Simulation summary

formula; system; method; remark; net s spin on the atom (in its PAW sphere) [electrons]; net p spin on the atom (in its PAW sphere) [electrons]
a-InGaZnO₄ (cooling rate 3 K/ps); "O atom (neighbours Ga at 1.83 Å (which has 3 O), Zn at 1.92 Å (4 O), In at 2.08 Å (5 O); 2.78 Å from the defect) at an O vacancy (charge +1; the missing O was bonded to 2 Ga and 1 Zn; nearest metals Ga at 1.6 Å, Zn at 1.7 Å, Ga at 2.1 Å, Zn at 3.6 Å and Zn at 3.6 Å)"; HSE06 on r²SCAN geometries; "a learned potential made the glass; this form is never the stable one in HSE06"; 0.004; 0.043
amorphous InGaZnO_x (In/Ga/Zn molar ratio 1/4/1); "O atom (neighbours Ga at 1.88 Å (which has 4 O), Ga at 1.88 Å (4 O), In at 2.16 Å (5 O); 2.19 Å from the defect) at an O vacancy (charge +1; the missing O was bonded to 1 In and 2 Ga; nearest metals Ga at 1.8 Å, Ga at 1.9 Å, In at 2.2 Å, Ga at 3.0 Å and Ga at 3.2 Å)"; LAK on r²SCAN geometries; "a learned potential made the glass; this form is never the stable one in HSE06"; 0.008; 0.098